DFT results

harmonic transition-state theory on rev-vdW-DF2 run on CoH(PF3)4* → CoH(PF3)3* + PF3* on CoSi2(111) with Si termination and a N(CH3)2 precoverage of 2.7 per nm², slab area 1.49 × 10⁻¹⁴ cm² per cell (remark: this method missed its lab check on clean surfaces' barriers; may be too fast, as any rise to the separated fragments isn't counted) finished: log10 of the forward rate constant in s⁻¹ at 200 °C = -0.2, log10 of the forward rate constant in s⁻¹ at 300 °C = 2.2, log10 of the forward rate constant in s⁻¹ at 400 °C = 3.9, log10 of the reactive uptake coefficient at 300 °C, excluding site blocking by the layer = -8.7
HSE06 on r2SCAN geometries run on amorphous mixed oxide of indium, gallium and zinc in the atomic proportions 1:2:1, O atom (bonded to 2 In and 2 Zn; 3.79 Å from the defect) at an O vacancy holding one H (charge -1; as H on metal; the missing O was bonded to 1 In, 1 Ga and 1 Zn; nearest metals Ga at 1.8 Å, Zn at 2.1 Å, In at 2.6 Å, Zn at 3.0 Å and Ga at 3.2 Å) (remark: such values missed their lab check; a learned potential made the glass; it may ionize in a larger cell; metals trap two of the electrons, and in HSE06 such forms are almost never as stable as charge +1) finished: ¹⁷O quadrupolar coupling constant C_Q = 1.07 MHz
DFT (r2SCAN) run on amorphous indium zinc oxide with an atomic In:Zn ratio of 1:5, O atom (bonded to 1 In and 3 Zn; 3.86 Å from the defect) at an O vacancy holding one H (charge -1; as H on metal; the missing O was bonded to 1 In and 3 Zn; nearest metals Zn at 1.7 Å, Zn at 1.9 Å, In at 2.1 Å, Zn at 2.6 Å and Zn at 2.9 Å) (remark: not checked against measurements; a learned potential made the glass; it may ionize in a larger cell; metals trap two of the electrons, and in HSE06 such forms are almost never as stable as charge +1; without the cell's charged background, about 0.2 eV higher per unit of positive charge; with the core hole its sign may differ) finished: O 1s XPS binding energy shift (initial-state approximation) referenced to the mean of all O sites in the defect-free film = -0.20 eV, initial-state contribution to the O 1s binding energy shift, referenced to the same atom with no defect present = 0.01 eV
LAK on r2SCAN geometries run on amorphous mixed oxide of indium, gallium and zinc in the atomic proportions 2:1:3, Zn atom (bonded to 4 O; 3.65 Å from the defect) at interstitial H (charge -1; as H on metal; nearest metals Zn at 1.7 Å, Zn at 1.8 Å, Zn at 1.9 Å, Ga at 3.5 Å and In at 3.5 Å) (remark: such values missed their lab check; a learned potential made the glass; usually not the lowest form at this charge; includes a lasting rearrangement of the glass; the sign means little, as η is near 1) finished: C_Q(⁶⁷Zn) = -16.4 MHz
DFT (r2SCAN) run on amorphous Ti35Al15N50 with one Ti atom replaced by Mo, averaged over sites (remark: not checked against measurements; a learned potential made the glass; some hops differ from the host atom's; sites were chosen for an easy hop of the host's atom) finished: defect-pair binding energy with a neighbouring V_Ti (positive: attractive, negative: repulsive) = -0.06 eV
PBEsol on HSE06 geometries run on B1 magnesium monoxide, substitutional gold impurity at the magnesium site (Au_{Mg}), charge 0, spin 1/2, about D4h symmetry, nucleus: Au with 6 O at 2.19 to 2.37 Å, part of the defect and with the most spin finished: Voronoi spin population of the atom = 0.489 electrons
r2SCAN+rVV10 on rescaled rev-vdW-DF2 geometries run on TiN(100) surface with one N atom 2.1 Å below it replaced by Al (remark: the same calculation in rev-vdW-DF2 missed its lab check on pure metals; metastable, as a structure with a displaced host atom lies over 1 eV lower; reference state: run without spin, though it may be magnetic) finished: segregation energy E_seg with respect to the same type of site at a depth of 4.3 Å (negative if this site is favoured) = -0.53 eV
LAK on r2SCAN geometries run on amorphous gallium zinc oxide with an atomic Ga:Zn ratio of 1:1, O atom (bonded to 2 Ga and 1 Zn at 1.86 to 1.96 Å), non-defective cell, melt-quench realization 5 (remark: such values missed their lab check; a learned potential made the glass; the sign means little, as η is near 1) finished: ¹⁷O quadrupolar coupling constant C_Q = 3.05 MHz
r2SCAN+rVV10 run on α-cristobalite SiO2 (101) slab, OCH3 coverage 4.9 nm⁻², etch step (*O)3Si(OCH3) + HCl(g) → (*O)3SiCl + CH3OH(g) (HCl replacing OCH3), simulation box with 1.63 nm² in-plane area finished: Si-Cl distance at the transition state (a bond that the reaction forms) = 2.30 Å, O-H distance at the transition state (a bond that the reaction forms) = 0.98 Å, chlorine–hydrogen separation in the transition state for the bond that breaks = 2.36 Å, silicon–oxygen separation in the transition state for the bond that breaks = 1.90 Å
r2SCAN on r2SCAN+rVV10 geometries run on a free-standing (-111) film of 6 cation layers cut from monoclinic (P21/c) ZrO2, bare, doped with 2 Ga for Zr and 1 O vacancy per 44 Å² cell, dopants in the second cation layer (remark: not checked against measurements) finished: solution energy per Ga, taking up β-Ga2O3 and giving off monoclinic ZrO2 = 1.017 eV per Ga, doping-induced change in the vacuum level difference (dopant-side surface minus opposite surface) = 0.11 eV
DD-r2SCAN run on rutile (titanium(IV) oxide), substitutional mercury impurity at the titanium site (Hg_{Ti}), net spin moment: 1 μB for charge -1, 0 μB for charge -2 (remark: one charge is never the lowest (negative U); depends on the cell's size) finished: (−2/−1) CTL above the VBM = 0.83 eV, (−2/−1) CTL below the CBM = 2.64 eV
PBEsol on HSE06 geometries run on ZrSiO4 (zirconium(IV) silicate) (I4_1/amd, tetragonal), aluminum-fluorine pair (Al_{Si}–F_{O}), charge -1, spin 1/2, about Cs symmetry, nucleus: Zr with 7 O at 2.16 to 2.34 Å and 1 F at 2.25 Å, with the most spin (remark: hardly checked against measurements for such a metal; much of the isotropic part may be the PAW potential's error; the isotropic part is numerically unsure by about 3 MHz; the orbital term is left out, and may be large; the isotropic part lacks core polarization) finished: a_iso(⁹¹Zr) = 95.6 MHz